Calculated properties

| formula | system | functional | remark | result |
|---|---|---|---|---|
| hydroxylated α-cristobalite SiO₂(101) (single silanols, 4.9 OH/nm²) | gain peak (mostly the O-H stretch of OH bonded to Hf; the lower in wavenumber of 2 such) in the infrared difference spectrum (after less before, reacting groups only, field normal to the surface, 20 cm-1 line width) of the step Hf-O-H* + SiCl4 → Hf-O-SiCl3* + HCl (earlier: HfCl4 binds at O-H and loses Cl as HCl, then H2O replaces the grafted group's Cl with OH, releasing HCl (three times)), cell area 1.6 nm² | r²SCAN+rVV10 | not checked against measurements; the product may have lower forms | infrared intensity per cell of a single line as high as the gain peak 4.7 km/mol |
| amorphous InGaZnO₄ (a-InGaZnO₄) | O atom (bonded to 2 In, 1 Ga and 1 Zn; 3.08 Å from the defect) at an O vacancy (charge +2; the missing O was bonded to 1 Ga and 3 Zn; nearest metals Zn at 2.1 Å, Zn at 2.6 Å, Zn at 2.7 Å, Ga at 2.9 Å and In at 3.5 Å) | DFT (r2SCAN) | not checked against measurements; a learned potential made the glass; without the cell's charged background, about 0.2 eV higher per unit of positive charge; with the core hole its sign may differ | O 1s XPS binding energy shift (initial-state approximation) referenced to the mean of all O sites in the defect-free film -0.22 eV; initial-state O 1s core-level binding energy shift relative to the same atom in the defect-free structure 0.11 eV |
| reaction Ru(cymene)(tmm)(g) + 2 CH3OH(g) → Ru(s) + 7 C2H4(g) + 2 CO(g) | cymene: p-cymene, tmm: trimethylenemethane | optB88-vdW//rev-vdW-DF2 | this method missed its lab check, putting depositions too far uphill | electronic reaction energy ΔE_r 4.86 eV; ΔG_rxn (200 °C, each gas at 1 bar) -0.44 eV; ΔG_rxn (300 °C, each gas at 1 bar) -1.41 eV; ΔG_rxn (400 °C, each gas at 1 bar) -2.38 eV |
| ABC-type thermal ALD of Mo on Mo(110) (A = MoOCl₄, B = O₂, C = CH₃OH) | doses: 10 Pa for 2 s then 100 Pa for 10 s then 100 Pa for 10 s, with 5 s purges | a mean-field microkinetic model on rev-vdW-DF2 (worse than guessing on published processes) | this model missed its lab check; saturation is unsure, as dense layers rebuild the surface; no growth of Mo, with solid MoO2 favoured; that may be false, as this functional puts deposition too far uphill | net Mo gain per ALD cycle at a substrate temperature of 100 °C 0.00 atoms/nm²; net Mo gain per ALD cycle at a substrate temperature of 200 °C 0.00 atoms/nm²; net Mo gain per ALD cycle at a substrate temperature of 300 °C 0.00 atoms/nm²; net Mo gain per ALD cycle at a substrate temperature of 400 °C 0.00 atoms/nm² |